Calculated properties

InGaZnO4 in the amorphous phase, O atom (bonded to 2 In, 1 Ga and 1 Zn; 3.34 Å from the defect) at interstitial H (charge -1; as H on metal; nearest metals Ga at 1.6 Å, Zn at 1.7 Å, In at 2.9 Å, Zn at 3.0 Å and Zn at 3.5 Å); LAK on r2SCAN geometries (remark: such values missed their lab check; a learned potential made the glass; usually not the lowest form at this charge; includes a lasting rearrangement of the glass); electric quadrupole coupling constant C_Q of the O-17 nucleus: 1.25 MHz